DFT results

Calculations on GeClBr (space group Pnma) (on the lattice of GeClI) with r2SCAN+rVV10 yield an average nearest-neighbour interatomic distance of 2.436 Å and a mean bond length between the Br site and its 2 nearest neighbours of 2.683 Å. Calculations on strontium scandium oxide (Sr₃Sc₂O₆) (space group I4/mmm) ((001) plane strained biaxially by +2.4%, remaining dimensions unchanged) with r²SCAN yield an average nearest-neighbour interatomic distance of 2.157 Å, a shortest Sr–neighbor distance in the first coordination shell of 2.427 Å and a longest center-to-vertex distance in the Sr coordination polyhedron of 2.673 Å. Calculations on Rh3CuNi4 (space group P4/mmm) (on the lattice of Rh3CuAl4) with r²SCAN yield an average nearest-neighbour interatomic distance of 2.559 Å and a mean bond length between the Ni site and its 8 nearest neighbours of 2.575 Å. With r²SCAN, we obtain for Y₂CuZnAs₂O₂ (space group P4̄m2) ((110) plane strained biaxially by +2.4%, remaining dimensions unchanged) an average nearest-neighbour interatomic distance of 2.385 Å, a shortest As–neighbor distance in the first coordination shell of 2.524 Å and a longest center-to-vertex distance in the As coordination polyhedron of 2.524 Å. With r²SCAN, we obtain for intermetallic MgScCu (space group Cmcm) (fixed MgScPt cell) an average nearest-neighbour interatomic distance of 2.788 Å and a mean bond length between the Cu site and its 9 nearest neighbours of 2.818 Å. With r²SCAN, we obtain for radium cadmium antimonide (RaCd₂Sb₂) (space group P3̄m1) (fixed RaCd₂As₂ cell) an average nearest-neighbour interatomic distance of 2.901 Å and a mean bond length between the Sb site and its 4 nearest neighbours of 2.805 Å. With r²SCAN, we obtain for ZnAl₂O₄ spinel (space group Fd3̄m) ((001) plane strained biaxially by -1.5%, remaining dimensions unchanged) an average nearest-neighbour interatomic distance of 1.896 Å, a shortest Al–neighbor distance in the first coordination shell of 1.891 Å and a longest center-to-vertex distance in the Al coordination polyhedron of 1.903 Å. With r²SCAN, we obtain for ordered CdSnP₁.₅Sb₀.₅ (space group C2) ((010) plane strained biaxially by +4.5%, remaining dimensions unchanged) an average nearest-neighbour interatomic distance of 2.652 Å, a shortest Cd–neighbor distance in the first coordination shell of 2.654 Å and a longest center-to-vertex distance in the Cd coordination polyhedron of 2.873 Å. With PBEsol, we obtain for yttrium zinc silicide (YZn₂Si₂) (space group C2/m) (fixed YAl₂Si₂ cell) an average nearest-neighbour interatomic distance of 2.599 Å and a mean bond length between the Zn site and its 8 nearest neighbours of 2.679 Å. Calculations on ordered In₀.₅Al₀.₅P (space group P4̄m2) ((110) plane strained biaxially by +1.5%, remaining dimensions unchanged) with r²SCAN yield an average nearest-neighbour interatomic distance of 2.449 Å, a shortest Al–neighbor distance in the first coordination shell of 2.412 Å and a longest center-to-vertex distance in the Al coordination polyhedron of 2.412 Å. With r²SCAN, we obtain for LaSc2NC2 (space group P-3m1) (on the lattice of LaSc2NO2) an average nearest-neighbour interatomic distance of 2.303 Å and a mean bond length between the C site and its 3 nearest neighbours of 2.291 Å. Calculations on intermetallic ScRhCuAu (space group Pmmm) (fixed ScRhPtAu cell) with r²SCAN yield an average nearest-neighbour interatomic distance of 2.803 Å and a mean bond length between the Cu site and its 12 nearest neighbours of 2.827 Å. Calculations on intermetallic YNi₃Al₂ (space group Cmmm) (fixed YNi₃Ga₂ cell) with r²SCAN yield an average nearest-neighbour interatomic distance of 2.531 Å and a mean bond length between the Al site and its 8 nearest neighbours of 2.497 Å. Calculations on SrMo₂Si₂C (space group P4/mmm) (+1.2% shear deformation between [100] and [001]) with r²SCAN yield an average nearest-neighbour interatomic distance of 2.360 Å, a shortest Si–neighbor distance in the first coordination shell of 2.522 Å and a longest center-to-vertex distance in the Si coordination polyhedron of 2.617 Å. With r²SCAN, we obtain for ordered ScSi₀.₅Ge₀.₅ (space group Amm2) (+3.38% shear deformation between [010] and [001]) an average nearest-neighbour interatomic distance of 2.639 Å, a shortest Ge–neighbor distance in the first coordination shell of 2.514 Å and a longest center-to-vertex distance in the Ge coordination polyhedron of 3.023 Å. Calculations on intermetallic MoCo₃ (space group P6₃/mmc) (fixed MoRh₃ cell) with r²SCAN (remark: doubtful) yield an average nearest-neighbour interatomic distance of 2.668 Å and a mean bond length between the Co site and its 12 nearest neighbours of 2.701 Å. Calculations on calcium magnesium oxide (CaMgO₂) (space group Pmmn) ((001) plane strained biaxially by +2.4%, remaining dimensions unchanged) with r²SCAN yield an average nearest-neighbour interatomic distance of 2.205 Å, a shortest Ca–neighbor distance in the first coordination shell of 2.330 Å and a longest center-to-vertex distance in the Ca coordination polyhedron of 2.411 Å. Calculations on intermetallic AgScZr₂ (space group Pmm2) (fixed MgScZr₂ cell) with r²SCAN yield an average nearest-neighbour interatomic distance of 3.115 Å and a mean bond length between the Ag site and its 12 nearest neighbours of 3.220 Å. Calculations on BaCF (space group C2/m) ((001) plane strained biaxially by +2.4%, remaining dimensions unchanged) with r²SCAN yield an average nearest-neighbour interatomic distance of 2.185 Å, a shortest Ba–neighbor distance in the first coordination shell of 2.650 Å and a longest center-to-vertex distance in the Ba coordination polyhedron of 3.030 Å. With r²SCAN, we obtain for SbTe₅ (space group P2/m) ((001) plane strained biaxially by +3%, remaining dimensions unchanged) an average nearest-neighbour interatomic distance of 2.989 Å, a shortest Sb–neighbor distance in the first coordination shell of 3.106 Å and a longest center-to-vertex distance in the Sb coordination polyhedron of 3.176 Å. Calculations on hafnium tin telluride (HfSn₂Te₆) (space group P3̄m1) ((0001) plane strained biaxially by +2%, remaining dimensions unchanged) with r2SCAN+D3(BJ) yield an average nearest-neighbour interatomic distance of 2.946 Å, a shortest Te–neighbor distance in the first coordination shell of 2.920 Å and a longest center-to-vertex distance in the Te coordination polyhedron of 2.960 Å. Calculations on gallium antimonide (GaSb) ((111) plane strained biaxially by +2.4%, remaining dimensions unchanged) with r²SCAN yield an average nearest-neighbour interatomic distance of 2.678 Å, a shortest Ga–neighbor distance in the first coordination shell of 2.678 Å and a longest center-to-vertex distance in the Ga coordination polyhedron of 2.706 Å. With r²SCAN, we obtain for Al₃B₂As₅ (space group R3m) (fixed Ga₃B₂As₅ cell) an average nearest-neighbour interatomic distance of 2.236 Å and a mean bond length between the Al site and its 4 nearest neighbours of 2.384 Å. With r²SCAN, we obtain for Ti2Sn (space group I4/mmm) (+2.4% shear strain between [001] and [100]) an average nearest-neighbour interatomic distance of 2.844 Å, a shortest Sn–neighbor distance in the first coordination shell of 2.879 Å and a longest center-to-vertex distance in the Sn coordination polyhedron of 2.994 Å.